Computed values

The reaction O-H* + Hf(NO3)4 → O-Hf(NO3)3* + HNO3 at a full inhibitor layer of aniline (bound by aniline + OH* → C6H6N* + H2O; 4.2 per nm²) on amorphous HfO2 with 6.7 OH per nm² (1.19 nm² cell) was studied in HSE06-D3(BJ)//r2SCAN+rVV10 (remark: not checked against measurements; a surface atom is drawn up, over an unknown barrier; one patch of a glass that a learned potential made), where its reaction energy (from the separated reactants to the separated products) equals 2.22 eV.
The reaction MoF6 → MoF5* + F* on (111) face of TiN with a complete NH adlayer in the bulk-continuation nitrogen sites (0.93 nm² of surface per supercell) was studied in RPBE//r2SCAN+rVV10 (remark: not checked against measurements), where its reaction energy (from the separated reactants to the adsorbed products, with the surface annealed) equals -0.75 eV.